Relaxed structures from a DFT study of interstitial Co at the 30° Shockley partial in Ge (Fd-3m)

They can include metastable forms and reference structures, such as a clean host or a free molecule. Learned potentials proposed many of the starting structures, and made any amorphous part.

The defect in the dipole's cell (CoGe576, charge +3, net moment 2 μB), relaxed in r2SCAN:
577
Lattice="21.4749 -19.7064 0.976 20.3655 19.7064 -0.8394 0 0 16.0607" pbc="T T T"
Ge 12.511 9.42 -0.341
Ge 28.769 10.254 -0.281
Ge 17.221 6.142 -0.167
Ge 26.492 6.962 -0.192
Ge 19.523 9.416 -0.154
Ge 26.469 9.414 -0.202
Ge 14.849 10.231 -0.22
Ge 21.842 10.231 -0.151
Ge 14.878 12.702 -0.191
Ge 21.939 2.863 -0.057
Ge 17.276 3.683 -0.097
Ge 24.243 3.685 -0.084
Ge 24.185 6.142 -0.141
Ge 19.542 6.955 -0.139
Ge 21.852 12.692 -0.117
Ge 17.216 13.514 -0.129
Ge 24.166 13.513 -0.147
Ge 24.207 15.972 -0.073
Ge 17.282 15.976 -0.042
Ge 19.62 16.81 -0.023
Ge 19.744 -0.414 0.084
Ge 15.196 0.405 0.072
Ge 22.045 0.405 0.059
Ge 12.93 -0.427 0.153
Ge 12.966 -2.898 0.287
Ge 26.885 -2.863 0.264
Ge 29.325 -6.949 0.422
Ge 10.744 -6.299 0.462
Ge 31.659 -6.094 0.522
Ge 10.736 -3.892 0.459
Ge 31.663 -3.598 0.452
Ge 8.407 -7.02 0.582
Ge 6.141 -2.892 0.7
Ge 34.033 -2.835 0.873
Ge 6.208 -0.407 0.876
Ge 3.951 0.432 0.982
Ge 41.3 -0.425 1.122
Ge 39.016 0.422 1.198
Ge 4.236 2.89 1.212
Ge 6.603 3.69 1.283
Ge 34.263 -0.393 1.384
Ge 6.649 6.158 1.372
Ge 34.561 3.775 1.52
Ge 34.585 6.215 1.556
Ge 8.997 6.94 1.58
Ge 11.343 10.265 1.636
Ge 32.258 2.999 1.729
Ge 13.708 6.135 1.743
Ge 29.956 7.013 1.677
Ge 29.94 9.453 1.697
Ge 9.598 -0.65 1.792
Ge 11.432 2.812 1.752
Ge 13.752 3.67 1.83
Ge 27.664 6.158 1.804
Ge 16.037 6.954 1.823
Ge 16.026 9.418 1.8
Ge 18.354 10.233 1.849
Ge 25.31 10.226 1.815
Ge 25.311 12.678 1.842
Ge 18.455 2.863 1.935
Ge 25.414 2.868 1.923
Ge 20.768 3.679 1.939
Ge 27.708 3.702 1.859
Ge 20.709 6.138 1.878
Ge 23.023 6.953 1.868
Ge 22.999 9.41 1.854
Ge 18.373 12.697 1.883
Ge 20.697 13.516 1.897
Ge 30.092 -0.393 2.017
Ge 25.551 0.411 2.014
Ge 20.752 15.976 1.98
Ge 23.073 16.808 1.954
Ge 16.284 -0.417 2.133
Ge 23.25 -0.415 2.056
Ge 11.747 0.386 2.134
Ge 18.585 0.407 2.09
Ge 18.77 -16.81 2.214
Ge 21.091 -15.982 2.183
Ge 21.063 -3.687 2.208
Ge 16.419 -2.875 2.227
Ge 23.375 -2.871 2.209
Ge 21.143 -13.522 2.262
Ge 16.526 -12.679 2.323
Ge 23.468 -12.706 2.272
Ge 16.525 -10.228 2.344
Ge 23.483 -10.243 2.304
Ge 18.838 -9.416 2.302
Ge 25.811 -9.432 2.347
Ge 18.812 -6.959 2.285
Ge 25.797 -6.967 2.323
Ge 21.126 -6.145 2.272
Ge 14.124 -3.706 2.293
Ge 28.079 -3.682 2.311
Ge 14.17 -6.161 2.352
Ge 28.124 -6.148 2.4
Ge 9.58 -3.006 2.433
Ge 30.399 -2.821 2.383
Ge 32.239 0.643 2.371
Ge 30.49 -10.28 2.508
Ge 11.893 -9.456 2.466
Ge 11.878 -7.017 2.484
Ge 32.839 -6.955 2.564
Ge 7.253 -6.217 2.609
Ge 7.276 -3.777 2.654
Ge 35.186 -6.17 2.778
Ge 7.579 0.379 2.802
Ge 35.236 -3.702 2.857
Ge 37.603 -2.897 2.944
Ge 2.834 -0.425 2.98
Ge 0.55 0.418 3.049
Ge 37.891 -0.441 3.189
Ge 35.635 0.397 3.31
Ge 7.801 2.826 3.273
Ge 35.699 2.884 3.47
Ge 10.173 6.08 3.623
Ge 33.429 7.012 3.583
Ge 10.171 3.585 3.686
Ge 31.097 3.885 3.7
Ge 31.091 6.293 3.697
Ge 12.508 6.934 3.722
Ge 12.511 9.417 3.673
Ge 28.786 10.237 3.735
Ge 17.214 6.138 3.848
Ge 26.503 6.967 3.821
Ge 26.475 9.42 3.813
Ge 14.848 10.229 3.794
Ge 14.872 12.699 3.82
Ge 14.945 2.854 3.881
Ge 28.866 2.893 3.864
Ge 17.269 3.676 3.921
Ge 24.252 3.682 3.93
Ge 24.196 6.141 3.873
Ge 19.536 6.953 3.877
Ge 19.521 9.415 3.859
Ge 21.841 10.232 3.863
Ge 21.857 12.694 3.893
Ge 17.208 13.512 3.892
Ge 24.175 13.514 3.864
Ge 24.227 15.975 3.932
Ge 28.9 0.422 3.993
Ge 21.947 2.864 3.957
Ge 17.265 15.974 3.977
Ge 19.601 16.807 3.999
Ge 19.793 -0.412 4.087
Ge 26.636 -0.413 4.074
Ge 15.072 0.402 4.121
Ge 22.093 0.407 4.063
Ge 22.223 -16.815 4.186
Ge 17.633 -15.977 4.241
Ge 24.561 -15.986 4.201
Ge 17.591 -3.692 4.234
Ge 24.549 -3.695 4.238
Ge 19.894 -2.869 4.205
Ge 12.763 -0.452 4.232
Ge 17.673 -13.518 4.309
Ge 24.622 -13.524 4.284
Ge 19.988 -12.7 4.277
Ge 26.96 -12.715 4.344
Ge 19.995 -10.239 4.307
Ge 22.314 -9.426 4.306
Ge 15.343 -6.966 4.347
Ge 22.291 -6.966 4.289
Ge 24.612 -6.155 4.313
Ge 17.65 -6.148 4.294
Ge 12.968 -2.9 4.31
Ge 26.86 -2.864 4.271
Ge 13.067 -10.261 4.442
Ge 26.984 -10.245 4.368
Ge 15.365 -9.417 4.36
Ge 29.327 -6.953 4.433
Ge 29.323 -9.435 4.487
Ge 10.697 -6.168 4.486
Ge 31.664 -6.101 4.527
Ge 10.679 -3.706 4.491
Ge 31.673 -3.608 4.454
Ge 8.404 -7.02 4.6
Ge 6.184 -2.923 4.703
Ge 6.402 -0.456 4.822
Ge 34.06 -2.858 4.85
Ge 4.099 0.409 4.945
Ge 32.306 0.633 4.938
Ge 41.23 -0.428 5.179
Ge 4.258 2.878 5.214
Ge 34.438 -0.433 5.289
Ge 38.945 0.417 5.255
Ge 6.617 3.68 5.278
Ge 6.656 6.15 5.375
Ge 34.584 3.768 5.496
Ge 32.287 2.986 5.607
Ge 34.594 6.209 5.564
Ge 9.001 6.936 5.589
Ge 29.953 7.015 5.744
Ge 29.941 9.454 5.74
Ge 11.34 10.26 5.65
Ge 11.4 2.794 5.782
Ge 13.697 6.122 5.762
Ge 27.658 6.16 5.827
Ge 16.03 6.943 5.84
Ge 16.024 9.409 5.811
Ge 25.308 10.223 5.831
Ge 30.252 -0.365 5.92
Ge 18.459 2.864 5.947
Ge 25.411 2.869 5.948
Ge 13.734 3.651 5.85
Ge 27.704 3.705 5.869
Ge 20.711 6.139 5.89
Ge 23.024 6.953 5.879
Ge 22.998 9.41 5.867
Ge 18.354 10.225 5.864
Ge 18.378 12.689 5.891
Ge 25.305 12.675 5.862
Ge 20.703 13.513 5.909
Ge 20.771 3.68 5.952
Ge 20.765 15.974 5.982
Ge 23.088 16.809 5.958
Ge 16.322 -0.419 6.099
Ge 23.224 -0.416 6.107
Ge 18.613 0.408 6.072
Ge 25.516 0.411 6.081
Ge 18.755 -16.815 6.233
Ge 21.078 -15.983 6.205
Ge 21.061 -3.689 6.227
Ge 16.424 -2.875 6.233
Ge 23.372 -2.873 6.228
Ge 21.136 -13.522 6.279
Ge 16.53 -12.679 6.327
Ge 23.461 -12.703 6.29
Ge 23.481 -10.239 6.319
Ge 18.838 -9.417 6.318
Ge 18.81 -6.96 6.305
Ge 25.799 -6.962 6.336
Ge 21.123 -6.147 6.29
Ge 14.131 -3.71 6.314
Ge 28.072 -3.67 6.31
Ge 11.573 0.36 6.256
Ge 16.526 -10.228 6.357
Ge 11.893 -9.458 6.449
Ge 25.81 -9.429 6.363
Ge 11.882 -7.021 6.445
Ge 14.176 -6.164 6.359
Ge 28.129 -6.14 6.408
Ge 30.391 -2.806 6.354
Ge 30.489 -10.286 6.521
Ge 32.826 -6.962 6.577
Ge 7.244 -6.221 6.63
Ge 9.546 -2.996 6.581
Ge 7.251 -3.784 6.703
Ge 35.171 -6.18 6.791
Ge 35.212 -3.714 6.858
Ge 2.901 -0.424 6.939
Ge 7.39 0.417 6.924
Ge 37.565 -2.887 6.956
Ge 0.613 0.418 7.017
Ge 37.737 -0.422 7.238
Ge 9.528 -0.644 7.254
Ge 7.764 2.848 7.307
Ge 35.437 0.416 7.409
Ge 35.655 2.893 7.491
Ge 10.163 6.084 7.642
Ge 33.428 7.021 7.585
Ge 10.152 3.591 7.708
Ge 31.159 3.695 7.698
Ge 31.139 6.161 7.705
Ge 12.502 6.932 7.739
Ge 12.509 9.415 7.686
Ge 28.768 10.255 7.749
Ge 26.491 6.962 7.839
Ge 26.469 9.414 7.829
Ge 14.85 10.219 7.807
Ge 14.88 12.689 7.818
Ge 29.076 0.447 7.95
Ge 14.96 2.854 7.894
Ge 28.867 2.894 7.873
Ge 17.276 3.683 7.934
Ge 24.243 3.685 7.947
Ge 17.22 6.143 7.863
Ge 24.185 6.142 7.89
Ge 19.542 6.955 7.892
Ge 19.522 9.416 7.876
Ge 21.841 10.231 7.88
Ge 21.851 12.693 7.912
Ge 17.217 13.504 7.902
Ge 24.165 13.513 7.882
Ge 17.289 15.969 7.942
Ge 21.939 2.862 7.974
Ge 24.205 15.972 7.954
Ge 19.626 16.811 8.003
Ge 19.744 -0.414 8.116
Ge 26.766 -0.41 8.059
Ge 15.196 0.405 8.103
Ge 22.045 0.404 8.092
Ge 22.239 -16.815 8.189
Ge 24.574 -15.989 8.203
Ge 19.887 -2.871 8.222
Ge 12.93 -0.427 8.184
Ge 17.607 -15.981 8.255
Ge 17.66 -13.519 8.323
Ge 24.627 -13.527 8.291
Ge 19.98 -12.703 8.293
Ge 19.994 -10.241 8.322
Ge 22.315 -9.425 8.323
Ge 22.297 -6.963 8.304
Ge 17.639 -6.147 8.31
Ge 24.619 -6.15 8.328
Ge 17.583 -3.689 8.252
Ge 24.559 -3.688 8.254
Ge 12.966 -2.897 8.318
Ge 26.88 -2.865 8.288
Ge 26.966 -12.725 8.353
Ge 26.982 -10.254 8.381
Ge 15.36 -9.424 8.374
Ge 15.332 -6.972 8.365
Ge 29.311 -6.962 8.449
Ge 31.581 -3.619 8.436
Ge 13.048 -10.238 8.453
Ge 29.318 -9.444 8.499
Ge 10.744 -6.298 8.492
Ge 31.644 -6.111 8.538
Ge 10.736 -3.891 8.489
Ge 8.406 -7.019 8.612
Ge 6.139 -2.892 8.729
Ge 33.94 -2.904 8.817
Ge 6.205 -0.407 8.906
Ge 3.948 0.431 9.011
Ge 41.292 -0.423 9.151
Ge 39.005 0.429 9.193
Ge 4.234 2.889 9.241
Ge 6.601 3.689 9.313
Ge 6.646 6.155 9.402
Ge 34.312 -0.492 9.455
Ge 34.545 3.792 9.508
Ge 34.582 6.23 9.577
Ge 8.995 6.936 9.61
Ge 29.956 7.014 9.704
Ge 29.94 9.454 9.726
Ge 11.338 10.253 9.665
Ge 9.598 -0.65 9.822
Ge 11.431 2.812 9.783
Ge 32.261 2.979 9.755
Ge 13.708 6.135 9.774
Ge 27.664 6.157 9.834
Ge 16.027 9.418 9.832
Ge 25.31 10.227 9.846
Ge 13.752 3.67 9.861
Ge 27.71 3.701 9.889
Ge 20.709 6.138 9.909
Ge 16.037 6.953 9.855
Ge 23.022 6.953 9.898
Ge 22.999 9.411 9.885
Ge 18.354 10.232 9.88
Ge 18.376 12.696 9.914
Ge 25.311 12.679 9.872
Ge 20.7 13.517 9.928
Ge 30.109 -0.388 10.042
Ge 25.554 0.41 10.046
Ge 18.454 2.863 9.966
Ge 25.416 2.868 9.954
Ge 20.768 3.679 9.97
Ge 20.752 15.977 10.01
Ge 23.074 16.809 9.983
Ge 23.252 -0.415 10.089
Ge 18.584 0.407 10.121
Ge 18.773 -16.806 10.228
Ge 21.095 -15.981 10.21
Ge 21.065 -3.687 10.24
Ge 23.378 -2.871 10.242
Ge 16.283 -0.417 10.164
Ge 11.746 0.386 10.165
Ge 21.143 -13.52 10.29
Ge 16.529 -12.68 10.346
Ge 23.468 -12.706 10.301
Ge 23.482 -10.243 10.333
Ge 18.839 -9.416 10.331
Ge 18.813 -6.959 10.315
Ge 21.127 -6.145 10.302
Ge 14.124 -3.707 10.324
Ge 28.065 -3.684 10.341
Ge 16.419 -2.874 10.257
Ge 16.526 -10.228 10.372
Ge 25.81 -9.433 10.377
Ge 25.794 -6.968 10.353
Ge 14.17 -6.162 10.381
Ge 28.123 -6.15 10.43
Ge 30.379 -2.819 10.396
Ge 32.282 0.616 10.397
Ge 30.484 -10.286 10.538
Ge 11.894 -9.456 10.492
Ge 11.878 -7.017 10.512
Ge 9.579 -3.006 10.463
Ge 32.819 -6.969 10.589
Ge 7.252 -6.216 10.639
Ge 7.274 -3.776 10.683
Ge 35.19 -6.249 10.819
Ge 35.088 -3.807 10.787
Ge 7.578 0.38 10.832
Ge 37.702 -2.887 10.961
Ge 2.832 -0.424 11.01
Ge 0.547 0.421 11.078
Ge 37.973 -0.403 11.248
Ge 7.801 2.826 11.304
Ge 35.691 0.591 11.358
Co 35.712 -1.705 11.55
Ge 35.7 3.049 11.505
Ge 33.426 7.019 11.609
Ge 10.171 3.585 11.716
Ge 31.099 3.882 11.722
Ge 10.173 6.081 11.654
Ge 31.091 6.291 11.723
Ge 12.51 9.419 11.706
Ge 12.508 6.935 11.754
Ge 26.475 9.42 11.843
Ge 14.85 10.227 11.83
Ge 28.786 10.238 11.764
Ge 14.945 2.855 11.912
Ge 28.868 2.891 11.895
Ge 17.214 6.138 11.88
Ge 24.196 6.141 11.903
Ge 19.536 6.953 11.907
Ge 26.503 6.967 11.85
Ge 19.522 9.415 11.891
Ge 21.841 10.233 11.894
Ge 14.884 12.699 11.881
Ge 21.858 12.695 11.925
Ge 17.218 13.515 11.925
Ge 24.175 13.515 11.895
Ge 28.917 0.42 12.024
Ge 21.947 2.864 11.987
Ge 17.268 3.677 11.951
Ge 24.252 3.683 11.96
Ge 17.286 15.98 12.031
Ge 24.226 15.976 11.964
Ge 19.619 16.812 12.037
Ge 19.792 -0.412 12.117
Ge 26.647 -0.413 12.104
Ge 22.093 0.407 12.093
Ge 22.224 -16.812 12.215
Ge 24.562 -15.985 12.231
Ge 19.895 -2.869 12.236
Ge 15.071 0.402 12.152
Ge 17.678 -15.954 12.271
Ge 17.682 -13.496 12.339
Ge 24.622 -13.522 12.314
Ge 19.999 -12.69 12.307
Ge 19.998 -10.231 12.337
Ge 22.319 -9.422 12.337
Ge 22.294 -6.962 12.32
Ge 24.616 -6.152 12.345
Ge 17.65 -6.147 12.324
Ge 17.591 -3.692 12.265
Ge 24.555 -3.693 12.274
Ge 12.967 -2.9 12.34
Ge 26.869 -2.862 12.312
Ge 12.763 -0.453 12.262
Ge 26.961 -12.714 12.375
Ge 26.984 -10.244 12.399
Ge 15.367 -9.418 12.389
Ge 15.343 -6.966 12.377
Ge 13.066 -10.256 12.47
Ge 29.323 -9.436 12.518
Ge 29.325 -6.952 12.465
Ge 10.697 -6.17 12.516
Ge 10.678 -3.707 12.521
Ge 31.633 -3.615 12.472
Ge 8.403 -7.019 12.63
Ge 31.667 -6.108 12.563
Ge 6.184 -2.923 12.734
Ge 6.402 -0.456 12.852
Ge 32.312 0.649 12.948
Ge 33.993 -2.852 12.955
Ge 4.099 0.411 12.974
Ge 41.243 -0.422 13.218
Ge 4.258 2.88 13.245
Ge 38.966 0.446 13.329
Ge 6.617 3.682 13.308
Ge 34.433 -0.41 13.377
Ge 6.658 6.152 13.406
Ge 32.281 2.996 13.639
Ge 34.566 3.807 13.564
Ge 34.591 6.243 13.6
Ge 9.002 6.939 13.62
Ge 11.343 10.267 13.684
Ge 11.4 2.795 13.813
Ge 13.697 6.123 13.794
Ge 29.953 7.015 13.771
Ge 16.025 9.411 13.849
Ge 29.941 9.454 13.768
Ge 13.734 3.652 13.881
Ge 27.705 3.704 13.899
Ge 20.711 6.139 13.921
Ge 27.659 6.159 13.856
Ge 16.03 6.945 13.872
Ge 23.024 6.953 13.908
Ge 22.998 9.41 13.898
Ge 18.354 10.228 13.894
Ge 25.309 10.224 13.861
Ge 18.381 12.692 13.929
Ge 25.305 12.675 13.893
Ge 20.706 13.515 13.941
Ge 30.269 -0.368 13.956
Ge 18.459 2.864 13.977
Ge 25.412 2.869 13.978
Ge 20.771 3.68 13.982
Ge 20.77 15.976 14.023
Ge 23.091 16.81 13.992
Ge 16.321 -0.419 14.129
Ge 23.226 -0.416 14.135
Ge 18.613 0.408 14.102
Ge 25.519 0.412 14.109
Ge 21.092 -15.972 14.238
Ge 18.768 -16.792 14.281
Ge 21.142 -13.513 14.312
Ge 23.467 -12.697 14.321
Ge 18.841 -9.413 14.35
Ge 18.811 -6.957 14.336
Ge 21.125 -6.145 14.321
Ge 14.13 -3.71 14.344
Ge 21.063 -3.687 14.258
Ge 16.423 -2.876 14.263
Ge 23.374 -2.872 14.261
Ge 11.573 0.36 14.286
Ge 16.537 -12.672 14.363
Ge 16.528 -10.222 14.388
Ge 23.485 -10.234 14.35
Ge 25.815 -9.424 14.395
Ge 25.805 -6.957 14.368
Ge 14.176 -6.165 14.389
Ge 28.137 -6.134 14.443
Ge 28.092 -3.662 14.354
Ge 30.426 -2.803 14.422
Ge 11.894 -9.459 14.481
Ge 11.882 -7.022 14.476
Ge 30.491 -10.281 14.554
Ge 32.832 -6.953 14.618
Ge 9.546 -2.996 14.611
Ge 7.244 -6.221 14.66
Ge 7.251 -3.783 14.733
Ge 35.176 -6.163 14.84
Ge 35.23 -3.69 14.935
Ge 37.587 -2.878 15.006
Ge 2.909 -0.423 14.971
Ge 7.391 0.418 14.954
Ge 0.624 0.422 15.055
Ge 9.528 -0.644 15.284
Ge 37.755 -0.414 15.297
Ge 7.764 2.849 15.338
Ge 35.463 0.461 15.448
Ge 35.665 2.928 15.536
Ge 33.428 7.024 15.632
Ge 10.153 3.593 15.738
Ge 31.154 3.702 15.734
Ge 10.164 6.086 15.673
Ge 31.137 6.166 15.734
Ge 12.502 6.936 15.77
Ge 14.96 2.854 15.924
Ge 28.866 2.893 15.904
Ge 29.076 0.446 15.981
Ge 26.766 -0.41 16.087
Ge 22.243 -16.812 16.226
Ge 24.578 -15.986 16.236
Ge 17.619 -15.965 16.3
Ge 24.631 -13.523 16.323
Ge 19.986 -12.697 16.327
Ge 22.299 -6.961 16.335
Ge 17.639 -6.146 16.341
Ge 17.582 -3.689 16.281
Ge 24.563 -3.686 16.286
Ge 19.886 -2.87 16.252
Ge 17.666 -13.507 16.362
Ge 26.97 -12.72 16.385
Ge 19.998 -10.236 16.354
Ge 26.988 -10.248 16.412
Ge 15.361 -9.423 16.407
Ge 22.318 -9.422 16.354
Ge 15.332 -6.971 16.396
Ge 24.622 -6.148 16.359
Ge 13.048 -10.235 16.489
Ge 29.324 -9.434 16.532
